Crystal  System  Theory  Remark  log10 θeq of the intact molecule at 250 °C, neglecting reactions
α-cristobalite SiO2(101) with 4.9 OCH3 per nm²  butanethiol adsorbed, 1.63 nm² cell, gas at 10 Pa  transition-state theory on r2SCAN+rVV10  not checked against measurements  -8.9